First-principles data

Task: estimate the PBEsol+D3(BJ) result for cubic Ag3PO4 (remark: doubtful: the gap is so narrow that the bands may be crossed or inverted).
Answer: calculated smallest direct gap 0.234 eV

Q: What does HSE06 hybrid DFT give for RuCo2NiRhAl5 (space group Amm2) (remark: doubtful)?
A: The volume is 12.3 Å³ per atom.

Task: estimate the r2SCAN meta-GGA result for the yttrium ruthenium tin germanide Y3RuSn3Ge2 (space group P-62m).
Answer: density 7.149 g/cm³, mean distance to the nearest neighbour 2.884 Å, lattice constant a 7.445 Å, lattice constant c 4.206 Å and mean distance from the Sn site to its 6 nearest neighbours 2.918 Å

Q: What does r2SCAN meta-GGA give for intermetallic Ni2Cu2In5Bi (space group P3m1)?
A: The volume is 19.2 Å³ per atom.

Q: What does PET-OMat-S (machine-learned potential) give for MoTaS2Te2 (space group P-6m2) (remark: doubtful: it includes the strain energy of another functional's geometry)?
A: The energy of formation is -0.65 eV per atom.

Task: estimate the PET-MAD-S 1.6 (machine-learned potential) result for CrB-type MoB (-1.6% [010] uniaxial strain).
Answer: energy relative to the unstrained cell 2.718 meV/atom and uniaxial stress, positive in tension -5.479 GPa

Task: estimate the SevenNet-0 (machine-learned potential) result for the cesium vanadium chloride CsVCl6 (space group F-43m).
Answer: bulk modulus 9 GPa

Q: What does DFT-LDA give for PbGe3O8 (space group C2/m) (cell parameters taken from SnGe3O8)?
A: The hole mass (harmonic mean over directions) is 1.407 m_e.

Task: estimate the HSE06 hybrid DFT result for FeIr4 (space group C2/m) (-3% biaxial strain in the (001) plane).
Answer: net moment 0.00 μB per atom

Q: What does DFT (PBEsol) give for Fe13Ge3 (space group Pm-3m) (+1.5% biaxial strain in the (001) plane, other dimensions held)?
A: The calculated band gap is 0.00 eV.

Q: What does HSE06 hybrid DFT give for intermetallic Ir3Pt2Al5 (space group P4/mmm)?
A: The calculated band gap is 0.00 eV.

Task: estimate the HSE06+BSE result for TaNO2F6 (space group C2/m) (at 1 GPa).
Answer: binding energy of the lowest direct exciton 3.293 eV, energy of the lowest bright exciton 4.207 eV and refractive index at 589 nm with excitons 1.579